Simulation summary

According to r²SCAN, M-YTaO₄ [#15] has a highest polar longitudinal frequency of 834 cm-1. At the r2SCAN and HSE06 level, CuAlCr₄S₈ [#216] (remark: signs depend on the cell's orientation) shows a piezoelectric strain coefficient (d14) of -0.2 pC/N.